DFT results

We ran r²SCAN+rVV10 on silver (100) surface, bare before adsorption, with 24.1 × 10¹⁴ O atoms/cm² adsorbed (surface unit cell of 1.33 nm²) (remark: a rebuilt layer, which a real surface needn't reach; the slab may be too thin; this method missed its lab check on level shifts) and found that its work function is 5.54 eV and its change in work function from the unmodified surface is 1.27 eV.
When initially bare Rh(100), after adsorbing 7.0 N per nm² (1.15 nm² cell) is calculated with RPBE//r²SCAN+rVV10 (remark: r2SCAN+rVV10 missed its lab check on level shifts; r2SCAN+rVV10's magnetism here may be an artefact), the work function is 5.15 eV and the change in work function from the unmodified surface is 0.23 eV.